Simulation summary

According to RPBE//r2SCAN+rVV10, the etch step (*O)SiF3 + HF(g) + HF(g) → *OH + HF(g) + SiF4(g) (HF breaking the last Si-O back bond, with a second HF as the proton's relay; once the site has reacted with 2 HF) on a-SiO2 with 4.1 F atoms/nm² (at the Si that starts bonded to F at 1.56, F at 1.57, F at 1.57 and O at 1.60 Å, whose 1.60 Å bond breaks, 1.45 nm² cell) (remark: not checked against measurements; one patch of a glass that a learned potential made; one site of one small amorphous model; the surface is metastable, as it has a lower form) has a pre-reaction coadsorption energy of the two molecules (negative values indicate binding) of -0.64 eV, a reaction energy ΔE_r (free reactants → free products) of -0.61 eV, an E(adsorbed products) − E(separated reactants) of 0.12 eV and a ΔE for desorbing both volatile reaction products of -0.74 eV.

According to HSE06-D3(BJ)//r2SCAN+rVV10 with a ωB97M-V cluster correction, the etch step (*N)3SiF + HF(g) + NH3(g) → (*N)2SiF2 + *NH + NH3(g) (HF breaking the Si-N back bond, with NH3 as the proton's relay) on β-Si3N4(10-10) with 4.5 NH2 and 4.5 NH per nm² (1.32 nm² cell) (remark: not checked against measurements) has a pre-reaction coadsorption energy of the two molecules (negative values indicate binding) of -1.30 eV, a reaction energy ΔE_r (free reactants → free products) of -0.28 eV and an E(adsorbed products) − E(separated reactants) of -0.73 eV.